We ran HSE06 ΔSCF on r2SCAN geometries on an O atom (of a hydroxyl; neighbours Ga at 1.96 Å (which has 5 O), In at 2.40 Å (6 O), In at 2.53 Å (4 O), In at 2.57 Å (6 O); H at 1.026 Å; 1.03 Å from the defect) at interstitial H (charge -1; as a hydroxyl; nearest metals In at 2.3 Å, Ga at 2.5 Å, In at 2.5 Å, Ga at 2.8 Å and Zn at 3.0 Å) in a-InGaZnO4 model prepared by cooling at 3 K/ps (remark: a learned potential made the glass; metals trap two of the electrons, and in HSE06 such forms are almost never as stable as charge +1; without the cell's charged background, about 0.2 eV higher per unit of positive charge) and found that its O 1s core-level binding energy shift relative to the O average in the defect-free film is 0.71 eV.

When an O atom (bonded to 3 Hf at 2.00 to 2.13 Å; 4.0 Å into the amorphous HfO2 from the SiO2/HfO2 interface nearest the channel's upper face) in a stack of HfO2/SiO2 on Si(001) (model 2) is calculated with HSE06 ΔSCF (remark: atoms' shifts narrowly missed their lab check; one small model of the interface; includes this model's interface dipole), the ΔBE(O 1s) vs. the interior mean of the a-SiO2 on the channel's top surface is -1.42 eV.

We ran PBEsol ΔSCF on r2SCAN geometries on the F_O–V_Zr complex in ordered Hf0.5Zr0.5O2 (No. 7) (polar orthorhombic phase, Hf and Zr in alternate (001) planes, charge -1, on the O site with 2 Hf at 2.04 to 2.13 Å and 1 Zr at 2.17 Å, atom: O with 1 O at 1.49 Å and 1 Hf at 2.12 Å, 1.7 Å from the defect) (remark: such values missed their lab check) and found that its O 1s BE shift referenced to the same crystallographic site in the pristine host is 1.21 eV and its O 1s core-level binding energy shift relative to the average over O sites in the perfect crystal is 0.99 eV.

We ran PBEsol ΔSCF on HSE06 geometries on an O atom (bonded to 1 Si at 1.63 Å and 2 Hf at 2.13 to 2.20 Å; 4.6 Å from the defect's centre; 1.0 Å into the amorphous HfO2 from the interface) at an O vacancy (charge -1; spin moment 1 μB; 3.1 Å into the amorphous SiO2 from the interface) in a stack of bilayer of a-HfO2 on top of a-SiO2 (remark: atoms' shifts narrowly missed their lab check; one small model of the interface; the mean of any spin-split line) and found that its change in the same atom's O 1s binding energy on introducing the defect is -0.31 eV.

We ran r2SCAN ΔSCF on an O atom (neighbours Zn at 1.93 Å (which has 4 O), In at 2.19 Å (4 O), In at 2.31 Å (6 O), In at 2.36 Å (7 O); 3.24 Å from the defect) at interstitial H (charge -1; as H on metal; nearest metals In at 1.8 Å, Zn at 2.3 Å, Zn at 2.7 Å, Zn at 2.9 Å and Zn at 3.0 Å) in amorphous ternary oxide containing indium and zinc in a mole ratio of 1 to 1 (remark: not checked against measurements; a learned potential made the glass; usually not the lowest form at this charge; includes a lasting rearrangement of the glass; without the cell's charged background, about 0.2 eV higher per unit of positive charge) and found that its O 1s core-level binding energy shift relative to the O average in the defect-free film is -0.52 eV.

We ran r2SCAN ΔSCF on an O atom (of a hydroxyl; neighbours In at 2.24 Å (which has 5 O), In at 2.35 Å (6 O), In at 2.48 Å (4 O); H at 0.968 Å; 0.97 Å from the defect) at interstitial H (charge -1; as a hydroxyl; nearest metals In at 2.7 Å, In at 2.8 Å, In at 2.9 Å, Ga at 2.9 Å and Ga at 2.9 Å) in amorphous In-Ga-Zn oxide (In:Ga:Zn = 2:1:1) (remark: a learned potential made the glass; metals trap two of the electrons, and in HSE06 such forms are almost never as stable as charge +1; includes a lasting rearrangement of the glass; without the cell's charged background, about 0.2 eV higher per unit of positive charge) and found that its O 1s core-level binding energy shift relative to the O average in the defect-free film is 1.54 eV.

When an O atom (neighbours In at 2.08 Å (which has 5 O), Zn at 2.12 Å (5 O), Zn at 2.15 Å (4 O), In at 2.21 Å (5 O); 2.87 Å from the defect) at an O vacancy (charge +2; the missing O was bonded to 2 In and 2 Zn; nearest metals In at 1.6 Å, Zn at 2.8 Å, In at 2.8 Å, Zn at 3.2 Å and Zn at 3.2 Å) in amorphous ternary oxide containing indium and zinc in a mole ratio of 1 to 3 is calculated with r2SCAN ΔSCF (remark: not checked against measurements; a learned potential made the glass; includes a lasting rearrangement of the glass; without the cell's charged background, about 0.2 eV higher per unit of positive charge), the O 1s core-level binding energy shift relative to the O average in the defect-free film is 0.26 eV.

When an O atom (bonded to 4 Hf at 2.06 to 2.57 Å; 4.3 Å into the monoclinic HfO2(010) from the electrode's outer plane) in a stack of W(110)/m-HfO2(010)/W(110) (+5.6 O/nm²) is calculated with r2SCAN ΔSCF (remark: atoms' shifts narrowly missed their lab check; one small model of the interface; the shift's zero is unsure by a few tenths of an eV), the oxygen 1s binding energy minus its average over the monoclinic HfO2(010) region 3 to 5.5 Å away from the metal is 0.02 eV.

We ran HSE06 ΔSCF on r2SCAN geometries on an O atom (neighbours Ga at 1.97 Å (which has 5 O), In at 2.13 Å (6 O), In at 2.19 Å (6 O); 2.42 Å from the defect) at interstitial H (charge -1; as H on metal; nearest metals Ga at 1.6 Å, Ga at 2.0 Å, Ga at 2.8 Å, In at 3.2 Å and In at 3.2 Å) in amorphous ternary oxide containing indium and gallium in a mole ratio of 1 to 1 (remark: not checked against measurements; a learned potential made the glass; usually not the lowest form at this charge; without the cell's charged background, about 0.2 eV higher per unit of positive charge) and found that its O 1s core-level binding energy shift relative to the O average in the defect-free film is -0.41 eV.

We ran HSE06 ΔSCF on r2SCAN geometries on a vacancy of Hf next to interstitial H in monoclinic HfO2 (P21/c) (charge -1, atom: O with 1 H at 0.97 Å and 2 Hf at 2.07 to 2.14 Å, 1.0 Å from the defect) (remark: such values missed their lab check) and found that its O 1s BE shift referenced to the same crystallographic site in the pristine host is 1.28 eV and its O 1s core-level binding energy shift relative to the average over O sites in the perfect crystal is 1.02 eV.

We ran r2SCAN ΔSCF on r2SCAN+rVV10 geometries on an O atom (in Cl3HHfInO2; bonded to Hf and In) of the adsorbed product of the step In-O-H* + HfCl4 → In-O-HfCl3* + HCl (earlier: InMe3 binds at O-H and loses Me as CH4, then H2O replaces the grafted group's Me with OH, releasing CH4 (twice)) on SiO2(101) (α-cristobalite, single SiOH: 4.9 nm⁻²) (θ = 0.61 nm⁻²) (remark: not checked against measurements; the product may have lower forms) and found that its O 1s core-level shift with respect to O bound to 2 H atoms in gaseous H2O is -3.40 eV, its initial-state contribution to the oxygen 1s chemical shift from oxygen with 2 bonded hydrogen neighbours in H2O vapour is 0.29 eV and its O 1s final-state shift (screening part only) vs. O bonded to 2 H in H2O(g) is -3.69 eV.

We ran LAK ΔSCF on r2SCAN geometries on an O atom (of a hydroxyl; neighbours Ga at 1.91 Å (which has 5 O), Zn at 2.02 Å (4 O); H at 0.989 Å; 0.99 Å from the defect) at interstitial H (charge -1; as a hydroxyl; nearest metals Zn at 2.3 Å, Ga at 2.4 Å, Zn at 2.7 Å, In at 2.8 Å and Ga at 2.8 Å) in a-In–Ga–Zn–O with cation ratio In:Ga:Zn = 3:1:2 (remark: a learned potential made the glass; it may ionize in a larger cell; metals trap two of the electrons, and in HSE06 such forms are almost never as stable as charge +1; includes a lasting rearrangement of the glass; without the cell's charged background, about 0.2 eV higher per unit of positive charge) and found that its O 1s core-level binding energy shift relative to the O average in the defect-free film is 1.31 eV.

When an O atom (in H3O4Ru; bonded to Ru) of reacted RuO4 (split into ORu (on C and Si) and 3 × OH (with H from the slab, on Si)) on (0001)-oriented 4H-SiC with all top-layer Si atoms capped 1:1 by H (θ = 1.02 nm⁻²) is calculated with r2SCAN ΔSCF on r2SCAN+rVV10 geometries (remark: not checked against measurements; other products may be lower), the O 1s BE shift (reference: O attached to Ru in RuO4 vapor) is -5.13 eV, the O 1s XPS shift due to initial-state effects, relative to Ru-bound O in RuO4 vapor is -2.84 eV and the screening term in ΔEB(O 1s) relative to Ru-bound O in RuO4(g) is -2.29 eV.

We ran r2SCAN ΔSCF on N on O's site in rhombohedral LaAlO3 (R-3c) (charge -1, atom: O with 2 Al at 1.89 to 1.92 Å and 4 La at 2.52 to 2.84 Å, 3.8 Å from the defect) (remark: such values missed their lab check) and found that its O 1s core-level shift (CLS) referenced to the ideal bulk crystal is -0.18 eV, its initial-state O 1s binding-energy shift with respect to the pristine crystal is -0.19 eV and its final-state term of the O 1s CLS (referenced to the defect-free bulk) is 0.01 eV.

We ran r2SCAN ΔSCF on HSE06 geometries on an O atom (bonded to 3 Al at 1.76 to 1.95 Å; 2.6 Å from the defect's centre; 5.6 Å into the amorphous Al2O3 from the interface) at an O vacancy (charge 0; 4.5 Å into the amorphous Al2O3 from the interface) in a stack of Al2O3 on the cation-terminated In0.5Ga0.5As(001) surface (remark: atoms' shifts narrowly missed their lab check; one small model of the interface; the alloy is an ordered stand-in) and found that its ΔEB(O 1s) referenced to the average line position inside the a-Al2O3 layer without the defect is -0.93 eV.

When an O atom (in OH; bonded to H, and to Ti of the surface; donating an H bond to O) of reacted MeSO3H (split into CH3O2S (on Ti) and OH (on Ti)) on bare TiN(100) (coverage 0.86 per nm²) is calculated with RPBE ΔSCF on r2SCAN+rVV10 geometries (remark: not checked against measurements; other products may be lower), the core-level O 1s binding-energy shift (relative to O bonded to H and S in gaseous MeSO3H, after adding the adsorbate-free surface's work function) is -6.70 eV.

We ran PBEsol ΔSCF on r2SCAN geometries on a Sn_In center in cubic indium oxide (charge +1, on the In site with 6 O at 2.18 Å, atom: O with 1 Sn at 2.09 Å and 3 In at 2.17 to 2.27 Å, 2.1 Å from the defect) (remark: such values missed their lab check) and found that its O 1s core-level shift (CLS) referenced to the ideal bulk crystal is 0.64 eV.

We ran r2SCAN ΔSCF on an O atom (neighbours Zn at 1.93 Å (which has 4 O), Zn at 2.03 Å (4 O), Zn at 2.05 Å (4 O), In at 2.22 Å (6 O)) in amorphous ternary oxide containing indium and zinc in a mole ratio of 2 to 1 (undefected host, quenched structure no. 1) (remark: not checked against measurements; a learned potential made the glass) and found that its O 1s core-level binding energy shift relative to the O average in the defect-free film is 0.03 eV.

We ran HSE06 ΔSCF on r2SCAN geometries on an O atom (neighbours Ga at 1.82 Å (which has 4 O), Ga at 1.93 Å (6 O), Ga at 1.98 Å (4 O); 2.76 Å from the defect) at interstitial H (charge -1; as H on metal; nearest metals Ga at 1.7 Å, In at 2.0 Å, Ga at 3.1 Å, Ga at 3.2 Å and Ga at 3.2 Å) in amorphous In-Ga oxide (In:Ga = 1:5) (remark: not checked against measurements; a learned potential made the glass; usually not the lowest form at this charge; includes a lasting rearrangement of the glass; without the cell's charged background, about 0.2 eV higher per unit of positive charge) and found that its O 1s core-level binding energy shift relative to the O average in the defect-free film is -0.80 eV.

We ran HSE06 ΔSCF on r2SCAN geometries on a Sb_La center in hexagonal lanthanum oxide (charge -2, on the O site with 4 La at 2.37 to 2.45 Å, atom: O with 1 Sb at 2.17 Å, 5 La at 2.54 to 3.00 Å and 1 O at 2.78 Å, 2.2 Å from the defect) (remark: such values missed their lab check) and found that its O 1s BE shift referenced to the same crystallographic site in the pristine host is 0.66 eV and its O 1s core-level binding energy shift relative to the average over O sites in the perfect crystal is 0.40 eV.

When an O atom (bonded to 2 Si at 1.62 Å with an angle of 163°; 3.1 Å from the defect's centre; 0.7 Å into the amorphous SiO2 from the interface) at a Si dangling bond (backed by three Si, a centre of the Pb family) (charge +1; 1.1 Å into the Si from the interface) in a stack of nitrogen-containing SiO2 on the (110) surface of silicon is calculated with HSE06 ΔSCF (remark: atoms' shifts narrowly missed their lab check; one small model of the interface), the ΔEB(O 1s) referenced to the average line position inside the a-SiO2 layer without the defect is -0.41 eV.

We ran r2SCAN ΔSCF on HSE06 geometries on an O atom (bonded to 2 Si at 1.63 Å with an angle of 134°; 2.9 Å into the amorphous SiO2 from the Si0.75Ge0.25/SiO2 interface at the channel's upper face) in a stack of HfO2/SiO2 on Si0.75Ge0.25(001) strained to Si (remark: atoms' shifts narrowly missed their lab check; one small model of the interface; the alloy is an ordered stand-in) and found that its ΔBE(O 1s) vs. the interior mean of the a-SiO2 on the channel's top surface is 0.01 eV.

We ran PBEsol ΔSCF on r2SCAN geometries on an As_Ga center in monoclinic gallium oxide (charge 0, on the Ga site with 6 O at 1.94 to 2.07 Å, atom: O with 3 Ga at 1.84 to 1.97 Å and 1 As at 2.38 Å, 2.4 Å from the defect) (remark: such values missed their lab check) and found that its O 1s BE shift referenced to the same crystallographic site in the pristine host is -0.44 eV and its O 1s core-level binding energy shift relative to the average over O sites in the perfect crystal is -0.33 eV.

When an O atom (bonded to 2 Si at 1.62 to 1.63 Å with an angle of 152°; 5.0 Å into the amorphous SiO2 from the interface) in a stack of amorphous SiO2 on rutile SnO2(101) is calculated with r2SCAN ΔSCF on HSE06 geometries (remark: atoms' shifts narrowly missed their lab check; one small model of the interface; includes this model's interface dipole), the core-level O 1s binding-energy shift (relative to the mean line inside the rutile SnO2) is 1.24 eV.

We ran HSE06 ΔSCF on an O atom (bonded to 3 Hf at 1.99 to 2.32 Å; 3.3 Å from the defect's centre; 3.0 Å into the amorphous HfO2 from the interface) at an O vacancy (charge +2; 4.2 Å into the amorphous HfO2 from the interface) in a stack of HfO2/Si(001) stack (remark: atoms' shifts narrowly missed their lab check; one small model of the interface; includes a wider rearrangement of the stack; atoms move off their sites; the defect has rebonded away from its first site; not converged with the cell's size) and found that its ΔEB(O 1s) referenced to the average line position inside the a-HfO2 layer without the defect is 0.94 eV.

We ran HSE06 ΔSCF on an O atom (bonded to 1 Si at 1.59 Å and 1 Ga at 1.76 Å with an angle of 131°; 1.1 Å into the amorphous SiO2 from the interface) in a stack of amorphous SiO2 on β-Ga2O3(010) (remark: atoms' shifts narrowly missed their lab check; one small model of the interface; includes this model's interface dipole) and found that its O 1s core-level shift (CLS) referenced to the mean binding energy within the β-phase Ga2O3 is 0.07 eV.

We ran PBEsol ΔSCF on r2SCAN+rVV10 geometries on an O atom (in CHO2; bonded to C) of reacted HCOOH (split into CHO2 (on Si) and H (on Si)) on bare Si(100), with buckled dimers (p(2×2)) (coverage 0.85 per nm²) (remark: not checked against measurements; other products may be lower; less sure, as electrons probably drifted into a level that the hole pulls down) and found that its O 1s BE shift (reference: O attached to C in HCOOH vapor) is -2.08 eV.

We ran PBEsol ΔSCF on HSE06 geometries on an O atom (bonded to 1 Ga at 1.82 Å, 1 Al at 1.82 Å and 1 In at 2.15 Å; 2.6 Å from the defect's centre; 0.2 Å into the amorphous Al2O3 from the interface) at an O vacancy with added N (charge -1; 2.6 Å into the amorphous Al2O3 from the interface) in a stack of bilayer of a-Al2O3 on top of a-InGaZnO4 (remark: atoms' shifts narrowly missed their lab check; one small model of the interface; includes a wider rearrangement of the stack) and found that its change in the same atom's O 1s binding energy on introducing the defect is -0.12 eV, its initial-state component of the O 1s CLS vs. the same atom in the defect-free cell is 0.00 eV and its final-state relaxation contribution to the O 1s BE shift vs. the same atom with no defect is -0.12 eV.

We ran r2SCAN ΔSCF on a Ni_i center in alpha-alumina (charge 0, atom: O with 1 Ni at 1.84 Å and 3 Al at 1.84 to 1.91 Å, 1.8 Å from the defect) (remark: such values missed their lab check) and found that its O 1s core-level shift (CLS) referenced to the ideal bulk crystal is -0.38 eV, its initial-state O 1s binding-energy shift with respect to the pristine crystal is 0.00 eV and its final-state term of the O 1s CLS (referenced to the defect-free bulk) is -0.38 eV.

When a Zr_i center in monoclinic zirconia (charge 0, atom: O with 4 Zr at 2.14 to 2.22 Å, 2.2 Å from the defect) is calculated with HSE06 ΔSCF on r2SCAN geometries (remark: such values missed their lab check), the O 1s BE shift referenced to the same crystallographic site in the pristine host is 0.11 eV and the O 1s core-level binding energy shift relative to the average over O sites in the perfect crystal is -0.14 eV.

When an O atom (neighbours Ga at 1.83 Å (which has 4 O), In at 2.09 Å (5 O), In at 2.15 Å (5 O); 3.02 Å from the defect) at an O vacancy (charge 0; the missing O was bonded to 3 In and 1 Ga; nearest metals Ga at 1.5 Å, In at 1.8 Å, In at 2.4 Å, In at 3.3 Å and Ga at 3.3 Å) in amorphous ternary oxide containing indium and gallium in a mole ratio of 3 to 1 is calculated with LAK ΔSCF on r2SCAN geometries (remark: not checked against measurements; a learned potential made the glass), the O 1s core-level binding energy shift relative to the O average in the defect-free film is -0.26 eV.

We ran PBEsol ΔSCF on r2SCAN+rVV10 geometries on an O atom (in C5MoO5; bonded to C and Mo; one of 2 alike) of reacted Mo(CO)6 (split into C5MoO5 (on Ir and O) and CO (on Ir)) on Ir(111) with one fcc-bound O atom per four top-layer Ir atoms (2×2 periodicity) (θ = 0.98 nm⁻²) (remark: not checked against measurements; other products may be lower) and found that its core-level shift (CLS) of O 1s, after addition of the surface's pre-adsorption work function, with respect to O bound to C in the free hexacarbonylmolybdenum(0) molecule is -2.95 eV.